First-principles data

Compound & Case & Theory & Remark & Result \\
\hline
vacuum-separated HfO2 (001) slab containing 6 cation planes and constructed from the non-centrosymmetric orthorhombic structure (space group Pca2_1) & polar axis c, 1×2 cell, with 2 × (OH⁻ added on the positive face and H⁺ added on the negative face), doped with 1 Al for Hf and 1 interstitial H per 52 Å² cell, dopants in the outermost cation layer at the polarization's negative face & r2SCAN on r2SCAN+rVV10 geometries & not checked against measurements; sensitive to the arrangement of H & change on doping in the vacuum-level step (polarization's positive face minus polarization's negative face) -1.19 eV \\
vacuum-separated HfO2 (001) slab containing 6 cation planes and constructed from the non-centrosymmetric orthorhombic structure (space group Pca2_1) & zirconium substituted for hafnium in the surface cation layer on the positive polar side, 1 per 52 Å² (1×2) cell, each cell with 2 OH⁻ added on the positive side and 2 H⁺ on the negative, polar axis along c & r2SCAN+rVV10 & not checked against measurements; sensitive to the arrangement of H & change on doping in the vacuum-level step (polarization's positive face minus polarization's negative face) 0.02 eV \\
vacuum-separated Hf0.5Zr0.5O2 (001) slab containing 6 cation planes and constructed from the non-centrosymmetric orthorhombic structure (space group Pca2_1) & polar axis c, Hf and Zr in alternate planes, 1×2 cell, with 2 × (OH⁻ added on the positive face and H⁺ added on the negative face), doped with 1 Sr for Hf and 1 O vacancy per 53 Å² cell, dopants in the middle layers & PBEsol on r2SCAN+rVV10 geometries & not checked against measurements; the doped film is only metastable; sensitive to the arrangement of H; its sign can depend on which middle layer the dopants took & change on doping in the vacuum-level step (polarization's positive face minus polarization's negative face) -0.40 eV \\
vacuum-separated Hf0.5Zr0.5O2 (001) slab containing 6 cation planes and constructed from the non-centrosymmetric orthorhombic structure (space group Pca2_1) & polar axis c, Hf and Zr in alternate planes, 1×2 cell, with 2 × (OH⁻ added on the positive face and H⁺ added on the negative face), doped with 2 Y for Hf and 1 O vacancy per 53 Å² cell, dopants in the middle layers & r2SCAN on r2SCAN+rVV10 geometries & not checked against measurements; the doped film is only metastable; includes a lasting rearrangement of the host; sensitive to the arrangement of H; its sign can depend on which middle layer the dopants took & change on doping in the vacuum-level step (polarization's positive face minus polarization's negative face) -0.74 eV \\
a free-standing (001) film of 6 cation layers cut from polar orthorhombic (Pca21) HfO2 & polar axis c, 1×2 cell, with 2 × (OH⁻ added on the positive face and H⁺ added on the negative face), doped with 2 Nd for Hf and 1 O vacancy per 52 Å² cell, dopants in the outermost cation layer at the polarization's negative face & r2SCAN on r2SCAN+rVV10 geometries & not checked against measurements; sensitive to the arrangement of H & change on doping in the vacuum-level step (polarization's positive face minus polarization's negative face) 0.29 eV \\
a free-standing (001) film of 6 cation layers cut from polar orthorhombic (Pca21) HfO2 & polar axis c, 1×2 cell, with 2 × (OH⁻ added on the positive face and H⁺ added on the negative face), doped with 2 Lu for Hf and 1 O vacancy per 52 Å² cell, dopants in the middle layers & r2SCAN+rVV10 & not checked against measurements; sensitive to the arrangement of H; its sign can depend on which middle layer the dopants took & change on doping in the vacuum-level step (polarization's positive face minus polarization's negative face) -1.48 eV \\
vacuum-separated Hf0.5Zr0.5O2 (100) slab containing 6 cation planes and constructed from the non-centrosymmetric orthorhombic structure (space group Pca2_1) & polar axis c, Hf and Zr in alternate planes, 1×2 cell, bare, doped with 1 Si for Hf per 51 Å² cell, dopants in the middle layers & PBEsol on r2SCAN+rVV10 geometries & not checked against measurements; includes the doped film's leaving its phase; its sign can depend on which middle layer the dopants took & change on doping in the vacuum-level step (face with the higher vacuum level before doping minus face with the lower vacuum level before doping) -0.04 eV \\
a free-standing (100) film of 6 cation layers cut from polar orthorhombic (Pca21) Hf0.5Zr0.5O2 & polar axis c, Hf and Zr in alternate planes, 1×2 cell, bare, doped with 1 La for Hf and 1 interstitial H per 51 Å² cell, dopants in the middle layers & r2SCAN+rVV10 & not checked against measurements; its sign can depend on which middle layer the dopants took & change on doping in the vacuum-level step (face with the higher vacuum level before doping minus face with the lower vacuum level before doping) -0.19 eV \\
a free-standing (001) film of 6 cation layers cut from polar orthorhombic (Pca21) HfO2 & polar axis c, 1×2 cell, with 2 × (OH⁻ added on the positive face and H⁺ added on the negative face), doped with 1 Ti for Hf per 52 Å² cell, dopants in the middle layers & r2SCAN on r2SCAN+rVV10 geometries & not checked against measurements; sensitive to the arrangement of H; its sign can depend on which middle layer the dopants took & change on doping in the vacuum-level step (polarization's positive face minus polarization's negative face) 0.00 eV \\
vacuum-separated ZrO2 (001) slab containing 6 cation planes and constructed from the non-centrosymmetric orthorhombic structure (space group Pca2_1) & 1×2 slab, polar c axis, OH⁻ and H⁺ adsorbed on the positive and negative faces respectively (2 each), 2 Al-for-Zr substitution and 1 O vacancy, counts per 53 Å² cell, dopants mid-slab & LDA on r2SCAN+rVV10 geometries & not checked against measurements; the doped film is only metastable; sensitive to the arrangement of H; its sign can depend on which middle layer the dopants took & change on doping in the vacuum-level step (polarization's positive face minus polarization's negative face) 0.25 eV \\
vacuum-separated HfO2 (001) slab containing 6 cation planes and constructed from the non-centrosymmetric orthorhombic structure (space group Pca2_1) & polar axis c, 1×2 cell, with 2 × (OH⁻ added on the positive face and H⁺ added on the negative face), doped with 1 Si for Hf per 52 Å² cell, dopants in the middle layers & r2SCAN+rVV10 & not checked against measurements; sensitive to the arrangement of H; its sign can depend on which middle layer the dopants took & change on doping in the vacuum-level step (polarization's positive face minus polarization's negative face) 1.03 eV \\